DFT results

clean W(100) surface, one impact of a neutral 8 eV He atom, projectile launched perpendicular to the surface, aimed to miss one top-layer tungsten atom by 1.18 Å and another by 1.79 Å, 0 K target, depths taken from the highest host atom, negative above it
functional: r2SCAN molecular dynamics
remark: one trajectory, not a mean
depth of the projectile at t = 0.7 fs: -3.27 Å
depth of the projectile at t = 4 fs: -2.62 Å
depth of the projectile at t = 7.4 fs: -1.97 Å
depth of the projectile at t = 10.8 fs: -1.33 Å
depth of the projectile at t = 14.9 fs: -0.70 Å
depth of the projectile at t = 20.1 fs: -0.35 Å

clean Si(100) surface with the p(2×2) buckled-dimer reconstruction, one impact of a neutral 50 eV Ar atom, incident at 75° from the normal, on a line that passes 1.56 Å from Si at the top and 1.55 Å from Si 0.7 Å below the top, slab at 0 K, depths below the host's highest atom, negative above it
functional: r2SCAN molecular dynamics
remark: one trajectory, not a mean
depth of the projectile at t = 0.8 fs: -3.05 Å
depth of the projectile at t = 5 fs: -2.89 Å
depth of the projectile at t = 9.2 fs: -2.72 Å
depth of the projectile at t = 13.4 fs: -2.55 Å
depth of the projectile at t = 17.6 fs: -2.38 Å
depth of the projectile at t = 21.7 fs: -2.21 Å

bare Pt(111), one impact of a neutral 6.8 eV Xe atom, incident at 45° from the normal, on a line that passes 1.30 Å from Pt at the top and 0.93 Å from Pt at the top, slab at 0 K, depths below the host's highest atom, negative above it
functional: r2SCAN molecular dynamics
remark: one trajectory, not a mean
depth of the projectile at t = 128.1 fs: -1.82 Å
depth of the projectile at t = 134.1 fs: -1.81 Å
depth of the projectile at t = 193.7 fs: -2.28 Å
depth of the projectile at t = 250 fs: -3.05 Å
depth of the projectile at t = 305.7 fs: -3.83 Å
depth of the projectile at t = 361.9 fs: -4.60 Å